[r2SCAN+U+rVV10] β-nickel(II) hydroxide, (011̄3) surface, terminated by 0.5 H (out of NiH₂) over half a plane of O, Ni₀.₅H₀.₅ (out of NiH₂), half a plane of O, half a plane of O, Ni₀.₅H₁.₅ (out of NiH₂), half a plane of O, O, NiH₁.₅ (out of NiH₂) and O, from the bulk band edges: conduction band minimum below the vacuum level = 0.7 eV
[HSE06] BaHfSi3O9 (space group P-6c2), (11-20) surface, ending in half a plane of Si2O4 over O, from the bulk band edges: conduction band minimum below the vacuum level = 2.2 eV
[r2SCAN] K2MoO3S (space group C2/m), (20-1) surface, ending in K over KOS, from the bulk band edges: conduction band minimum below the vacuum level = 1.6 eV
[HSE06] F₂LiRb (space group C2/c, No. 15), (001) surface, terminated by Rb over F, from the bulk band edges: conduction band minimum below the vacuum level = -0.6 eV
[r2SCAN] AlFe₄Si₂V (space group R3̄m, No. 166), (101̄1) surface, terminated by half a plane of Al over Fe, from the bulk band edges: conduction band minimum below the vacuum level = 3.6 eV
[HSE06] Ni₂TiO₄ (nickel orthotitanate) (space group Fd3̄m, No. 227), (100) surface, terminated by half a plane of Ni₂O₄ over Ti, from the bulk band edges: conduction band minimum below the vacuum level = 3.7 eV
[HSE06] CoB2S4O16 (space group P21/c), (10-1) surface, ending in O (out of 3 O) over O, S, half a plane of O, O, S, BO, 2 O (out of 3 O) and Co, from the bulk band edges: conduction band minimum below the vacuum level = 5.2 eV
[r2SCAN] Ca₂LaO₆Sb (space group P2₁/c, No. 14), (010) surface, terminated by O over O and O, from the bulk band edges: conduction band minimum below the vacuum level = 1.6 eV